Calculated properties

Task: estimate the r2SCAN with semicore states result for an O atom (bonded to 1 Ga and 3 Zn at 1.86 to 2.23 Å) in amorphous phase of In-Ga-Zn-O with 1:3:6 cation stoichiometry (defect-free, quenched sample 1) (remark: such values missed their lab check; a learned potential made the glass).
Answer: NQCC C_Q for ¹⁷O -3.17 MHz